acac adsorbed on Si-terminated CoSi2(111) precovered with 4.0 Si per nm², 1.49 nm² cell, acac: acetylacetonate; optB88-vdW//rev-vdW-DF2 (remark: the same calculation in rev-vdW-DF2 missed its lab check on clean surfaces; the surface itself rearranges); formation energy relative to CH$_4$(g), H$_2$O(g) and H$_2$(g): 3.72 eV
BHBr adsorbed on Mo(110); optB88-vdW//rev-vdW-DF2 (remark: the same calculation in rev-vdW-DF2 missed its lab check); formation energy relative to BH$_3$(g), HBr(g) and H$_2$(g): -2.98 eV
SiClI surface species on tetragonal MoSi$_2$(110) with Mo and Si in the outermost layer; optB88-vdW//rev-vdW-DF2 (remark: the same calculation in rev-vdW-DF2 missed its lab check; some starts fell apart, so it may be short-lived); formation energy with HCl(g), SiH$_4$(g), HI(g) and H$_2$(g) as reference species: -2.95 eV
NH adsorbed on Rh(111) precovered with 6.0 NH per nm², 1.01 nm² cell; RPBE//rev-vdW-DF2 (remark: the same calculation in rev-vdW-DF2 missed its lab check on clean surfaces); formation energy ΔE$_f$ with respect to gaseous NH$_3$ and H$_2$: 0.97 eV; coverage-induced change in adsorption energy from the clean surface (positive if weaker): 0.71 eV
F interstitial in amorphous In-Ga-O (In:Ga = 1:1), fluoride site in the -1 state, F bound to 2 Ga (1.94, 1.97 Å), E$_F$ at the CB edge, ref. ½F$_2$; HISS (remark: a learned potential made the glass; not checked against measurements; one site in one model); E$_{form}$, charge state -1: -3.41 eV
substitutional Cl on the O site in amorphous In-Zn-O (In:Zn = 1:1), O site, pre-defect bonds to In of 2.08/2.12/2.15 Å, E$_F$ = E$_C$, vs. ½Cl$_2$ and ½O$_2$; r²SCAN (remark: a learned potential made the glass; not checked against measurements; one site in one model; may include the glass's own relaxation; in a larger cell the conduction band may take its electrons); E$_{form}$, charge state -1: 2.50 eV
Si(CH$_3$)$_3$* on Ir(111); optB88-vdW//rev-vdW-DF2 (remark: the same calculation in rev-vdW-DF2 missed its lab check); formation energy relative to CH$_4$(g), SiH$_4$(g) and H$_2$(g): -0.79 eV
F interstitial in low-density amorphous InGaZnO$_4$ (5.53 g/cm³), fluoride site in the -1 state, F–cation distances 1.98 Å (Zn) and 2.09 Å (In), E$_F$ at the CB edge, ref. ½F$_2$; HSE06 (relaxed in HSE06) (remark: a learned potential made the glass; not checked against measurements; one site in one model); E$_{form}$, charge state -1: -3.71 eV
Ni(CH3CH(CH2)NC(CH3)NCH(CH3)CH3)(iPr-amd) adsorbed on Al/Ni-terminated NiAl(110), iPr-amd: N,N'-diisopropylacetamidinate; RPBE//rev-vdW-DF2 (remark: the same calculation in rev-vdW-DF2 missed its lab check); formation energy relative to Ni(s), CH$_4$(g), NH$_3$(g) and H$_2$(g): 19.54 eV
CH$_3$N(C)CH$_2$CH$_2$N(CH$_2$)CH$_3$ on the Al/Co-terminated (110) surface of CoAl; RPBE//rev-vdW-DF2 (remark: the same calculation in rev-vdW-DF2 missed its lab check); formation energy relative to CH$_4$(g), NH$_3$(g) and H$_2$(g): 7.85 eV
CH$_3$CH$_2$CH$_2$/IrSi(011), Si-terminated, axes b < a < c; r2SCAN+rVV10//rev-vdW-DF2 (remark: the same calculation in rev-vdW-DF2 missed its lab check); formation energy ΔE$_f$ with respect to gaseous CH$_4$ and H$_2$: 0.96 eV
Al(Me-amd)I adsorbed on Al/Rh-terminated RhAl(110), Me-amd: N,N'-dimethylacetamidinate; rev-vdW-DF2 (remark: this method missed its lab check; a pose with a barely broken bond is lower; some starts fell apart, so it may be short-lived); formation energy referenced to solid Al and gas-phase CH$_4$, NH$_3$, HI and H$_2$: -0.01 eV
nitrogen-on-oxygen substitutional defect in amorphous indium-gallium-zinc oxide (In:Ga:Zn molar ratio of 3:2:1), n-type limit (E$_F$ at the CBM), chemical potentials set by ½N$_2$ and ½O$_2$, original first shell of the O site: Ga at 1.84 Å, In at 2.08 and 2.11 Å; DD-PBE0 (remark: a learned potential made the glass; not checked against measurements, and a related check on crystals missed; a single hole may be bound too weakly; one site in one model); E$_{form}$, charge state 0: 4.62 eV
Ru(CH$_3$)Cl(CO)$_3$* on Ru(0001); rev-vdW-DF2 (remark: this method missed its lab check); formation energy referenced to solid Ru and gas-phase CH$_4$, H$_2$O, HCl and H$_2$: 2.86 eV
adsorbed SiH$_3$SiH on the Ni-terminated (100) surface of δ-Ni$_2$Si (axis convention b < a < c); r2SCAN+rVV10//rev-vdW-DF2 (remark: the same calculation in rev-vdW-DF2 missed its lab check); formation energy ΔE$_f$ with respect to gaseous SiH$_4$ and H$_2$: -2.69 eV
Ti(cyclo[CCHCHCHCHCH]) adsorbed on Si-terminated C49-TiSi2(021) (axes a < c < b); r2SCAN+rVV10//rev-vdW-DF2 (remark: the same calculation in rev-vdW-DF2 missed its lab check); formation energy relative to Ti(s), CH$_4$(g) and H$_2$(g): 5.21 eV
Ru(CH3)Cl3 adsorbed on Al-terminated RuAl(100); rev-vdW-DF2 (remark: this method missed its lab check); formation energy relative to Ru(s), CH$_4$(g), HCl(g) and H$_2$(g): -3.34 eV
O interstitial in amorphous In-Ga-O (In:Ga = 1:2), Fermi energy at the conduction band edge, ½O$_2$ reference, site relaxing to an O–O peroxide dimer in the 0 charge state, with Ga at 1.95 Å and In at 2.36 Å on one end, Ga at 1.91 Å and In at 2.17 Å on the other; HSE06 (remark: a learned potential made the glass; not checked against measurements, and a related check on crystals missed; one site in one model; includes a lasting rearrangement of the glass); E$_{form}$, charge state -2: -1.38 eV
substitutional N on the O site in amorphous In-Zn-O (In:Zn = 5:1), n-type limit (E$_F$ at the CBM), chemical potentials set by ½N$_2$ and ½O$_2$, original first shell of the O site: Zn at 1.93 Å, In at 2.10 and 2.14 Å; HSE06 (remark: a learned potential made the glass; not checked against measurements, and a related check on crystals missed; one site in one model); E$_{form}$, charge state +1: 4.24 eV; E$_{form}$, charge state -1: 4.58 eV
Ni(CH$_2$CHCH$_2$) on Ni/Si-terminated NiSi(111) with 13.0 preadsorbed Si atoms per nm², cell cross-section 1.16 nm^2; r2SCAN+rVV10//rev-vdW-DF2 (remark: the same calculation in rev-vdW-DF2 missed its lab check on clean surfaces); formation energy relative to Ni(s), CH$_4$(g) and H$_2$(g): 2.22 eV; coverage-induced change in adsorption energy from the clean surface (positive if weaker): 0.78 eV
AlH$_2$* on W(110); optB88-vdW//rev-vdW-DF2 (remark: the same calculation in rev-vdW-DF2 missed its lab check; some starts fell apart, so it may be short-lived); formation energy relative to Al(s) and H$_2$(g): -1.60 eV
substitutional N on the O site in amorphous Ga-Zn-O (Ga:Zn = 2:1), O site, pre-defect bonds to Ga of 1.84/1.86/1.89 Å, E$_F$ = E$_C$, vs. ½N$_2$ and ½O$_2$; HSE06 (remark: a learned potential made the glass; not checked against measurements, and a related check on crystals missed; a single hole may be bound too weakly; one site in one model); E$_{form}$, charge state 0: 4.56 eV
acac adsorbed on Pt(111), acac: acetylacetonate; rev-vdW-DF2 (remark: this method missed its lab check); formation energy relative to CH$_4$(g), H$_2$O(g) and H$_2$(g): 4.83 eV
nitrogen-on-oxygen substitutional defect in amorphous indium-gallium-zinc oxide (In:Ga:Zn molar ratio of 4:1:1), O site with Ga–O = 2.07 Å and In–O = 2.18, 2.19, 2.20 Å before defect formation, E$_F$ = E$_{CBM}$, chemical potentials from ½N$_2$ and ½O$_2$; DD-PBE0 (remark: a learned potential made the glass; not checked against measurements, and a related check on crystals missed; a single hole may be bound too weakly; one site in one model); E$_{form}$, charge state 0: 4.99 eV